Calculated properties

In2Ga4AlAs7 (R3m, No. 160) was studied in r2SCAN meta-GGA, where its hole mass (harmonic mean over directions) equals 0.114 m_e. 2H-BaNiO3 (P63/mmc) (+1% biaxial strain in the (0001) plane) was studied in DFT (PBEsol), where its hole mass (harmonic mean over directions) equals 2.140 m_e, its energy relative to the unstrained cell equals 1.458 meV/atom and its mean in-plane stress, positive in tension equals 2.122 GPa. C4H9NSe3 (P212121, No. 19) was studied in r²SCAN+D3(BJ), where its hole mass (harmonic mean over directions) equals 1.274 m_e. SrAl2TiO6 (R32, No. 155) (fixed SrAl2ZrO6 cell) was studied in optB88-vdW, where its hole mass (harmonic mean over directions) equals 1.375 m_e. CoTeBr (P3m1, No. 156) was studied in r²SCAN+rVV10, where its hole mass (harmonic mean over directions) equals 1.614 m_e, its shear modulus (Hill average) equals 17.04 GPa, its Young's modulus (Hill average) equals 43.66 GPa, its elastic constant C11 equals 117.1 GPa and its elastic constant C12 equals 35.83 GPa. Within PBEsol+D3(BJ), C6H9BrN2Se2 (C2/c, No. 15) (remark: doubtful) is found to have a hole mass (harmonic mean over directions) of 2.976 m_e. C14H8Se2 (P21/c, No. 14) was studied in r²SCAN+D3(BJ), where its hole mass (harmonic mean over directions) equals 3.369 m_e. Within rev-vdW-DF2, Au2N4TeSe (P-1, No. 2) (ordered P-1 structure with 100% unlike-atom pairs) (remark: doubtful) is found to have a hole mass (harmonic mean over directions) of 0.692 m_e. Mg2HgZn2S5 (I-4m2) (on the lattice of Mg2HgZn2Se5) was studied in DFT (PBEsol), where its hole mass (harmonic mean over directions) equals 0.480 m_e. Within MS1, Ge2ZrSnO6 (Pm) is found to have a hole mass (harmonic mean over directions) of 1.912 m_e. Within r²SCAN+D3(BJ), α-nitrogen (N) (under 2 GPa) (remark: doubtful: two programs disagree under rev-vdW-DF2) is found to have a hole mass (harmonic mean over directions) of 7.025 m_e. CaIn2I4 (C2/m, No. 12) was studied in DFT-LDA, where its hole mass (harmonic mean over directions) equals 2.109 m_e, its shear modulus (Hill average) equals 7.16 GPa, its Young's modulus (Hill average) equals 18.96 GPa, its Poisson's ratio (Hill average) equals 0.324 and its longitudinal speed of sound in a polycrystal equals 2.322 km/s. Within r²SCAN+rVV10, PbZnSSe (R3m, No. 160) (under 2 GPa) is found to have a hole mass (harmonic mean over directions) of 0.423 m_e. R-Nb2O5 (C2/m) (+1.5% biaxial strain in the (100) plane) was studied in HSE06 hybrid DFT (remark: doubtful), where its hole mass (harmonic mean over directions) equals 1.915 m_e. Within r2SCAN meta-GGA, Cs2N3Br (P4/mbm, No. 127) (remark: doubtful) is found to have a hole mass (harmonic mean over directions) of 3.307 m_e. HAlSeO5 (C2/c) was studied in HSE06 hybrid DFT (remark: doubtful), where its hole mass (harmonic mean over directions) equals 2.762 m_e. ZnTlN3O6 (R3, No. 146) (fixed CdTlN3O6 cell) was studied in SCAN (remark: doubtful), where its hole mass (harmonic mean over directions) equals 1.650 m_e. Within TASK, Li5NI2 (Immm, No. 71) (remark: doubtful) is found to have a hole mass (harmonic mean over directions) of 4.500 m_e. Within LAK, CH7N7O4 (Pc, No. 7) (under 2 GPa) (remark: doubtful) is found to have a hole mass (harmonic mean over directions) of 4.013 m_e. CuInTe2 (Pm) was studied in r²SCAN+D3(BJ), where its hole mass (harmonic mean over directions) equals 0.289 m_e. When CuInTe2 (chalcopyrite, I-42d) is measured, the hole mass is 0.158 m_e (split-off, optical). Within DFT (PBEsol), Zn3HgSe4 (Fmm2, No. 42) (ordered Amm2 structure) is found to have a hole mass (harmonic mean over directions) of 0.136 m_e and an energy relative to the Pmm2 order of -2.873 meV/atom. Within DFT (PBEsol), dibarium silicate (Ba2SiO4) (P21/m, No. 11) (-3.6% (100) biaxial strain) (remark: doubtful: two programs disagree under PBEsol) is found to have a hole mass (harmonic mean over directions) of 6.319 m_e and an energy relative to the unstrained cell of 13.33 meV/atom. YLiO2 (P63/mmc, No. 194) was studied in DFT-LDA, where its hole mass (harmonic mean over directions) equals 1.298 m_e. GeH3BCl5AsSi (P21/m, No. 11) (under 1 GPa) was studied in r²SCAN+D3(BJ) (remark: doubtful), where its hole mass (harmonic mean over directions) equals 1.640 m_e.